First-principles data

| Formula | Space group | Case | Theory | Remark | top zone-centre optical mode [1/cm] |
|---|---|---|---|---|---|
| NbW | Cmme | - | PET-OMAD-S (machine-learned potential) | without LO-TO splitting | 213 |
| Ca2Cu2PAs | P-6m2 | uniaxially strained by -1.6% along [1-100] | DFT (r2SCAN) | without LO-TO splitting | 287 |
| K2CdSnBi2 | P3m1 | - | DFT (r2SCAN) | without LO-TO splitting | 147 |
| BaGa | R-3m | uniaxially strained by +3% along [11-20] | PET-OMat-S (machine-learned potential) | without LO-TO splitting | 189 |